DFT results

According to SCAN+rVV10, a neutral Ti-on-Zr antisite in Zr2TiSn2Se10 in C2/m (30-atom cell) has a theoretical width of the largest electronic gap close to EF of 0.282 eV and a theoretical ε(lowest unoccupied) − ε(highest occupied) of 0.282 eV.

Experimentally, undoped Ca2Sb2O7 (Imma) has a band gap of 3.6 eV (powder). According to HSE06, a neutral Ca-on-Sb antisite in Ca2Sb2O7 in Fd-3m (44-atom cell) has a theoretical width of the largest electronic gap close to EF of 2.126 eV, a theoretical ε(lowest unoccupied) − ε(highest occupied) of 0.135 eV, a total spin magnetic moment of the cell of 3 μ_B and a largest on-site spin moment of 0.778 μ_B.